Simulation summary

| crystal | symmetry | case | method | enthalpy relative to the R-3m structure [meV/atom] |
|---|---|---|---|---|
| hexagonal Co₃Ta | No. 194 | 5 GPa | MACE-MPA-0 (machine-learned potential) | 7.25 |